| Formula | Case | Method | Remark | Result |
|---|---|---|---|---|
| self-trapped holes (a peroxide at charge +2) in amorphous InGaZnO4 of low density (5.24 g/cm³) | on atoms within a few Å of an O site at the top of the valence band, originally bonded to Zn at 1.83 Å, Zn at 1.90 Å, In at 2.11 Å | HSE06 (relaxed in HSE06) | a learned potential made the glass; not checked against measurements, and a related check on crystals missed; one site in one model | effective U of the defect -0.26 eV |
| α-cristobalite SiO2(101) with 4.9 single Si-OH groups per nm² | reaction O-H* + SiH2I2 → O-SiH2I* + HI (first ligand exchange), 1.63 nm² slab cell | r²SCAN+rVV10 | - | zero-point correction to E_a from the adsorbed state 0.02 eV; ZPE correction to the apparent activation barrier, measured from the separated reactants 0.04 eV; ΔZPE_ads before reaction 0.01 eV; change in the reaction energy on including ZPE, for separated reactants going to separated products -0.11 eV |